DFT-r2SCAN predicts that the recoil ejection of GaF2 from the surface of reconstructed amorphous InGaZnO4 with OH, plus 6.9 HF per nm² (center-of-mass impulse on GaF2 along the outward normal, with its Ga atom 1.08 Å below the highest atom and 2 Ga-O bonds to the substrate, cell area 1.16 nm², T = 0 K) (remark: a learned potential made the glass) has a mean length of its Ga-O bonds to the surface before the kick of 1.84 Å, a mean Ga-F bond length within the group before the kick of 1.79 Å, a Q_Bader(group) before recoil of 0.51 e, a q_Bader of the kicked Ga (before the kick) of 1.99 e and an average net atomic charge (Bader) per O atom bonded to it before the recoil is applied of -1.31 e.
DFT-r2SCAN predicts that the recoil ejection of Ga from the surface of rearranged form of bare β-Ga2O3(010) (kick along the outward normal to the Ga atom, which has 4 Ga-O bonds to the surface and lies 0.29 Å below the highest atom, 1.37 nm² cell at 0 K) has a mean length of its Ga-O bonds to the surface before the kick of 1.88 Å, a q_Bader of the kicked Ga (before the kick) of 1.83 e and an average net atomic charge (Bader) per O atom bonded to it before the recoil is applied of -1.23 e.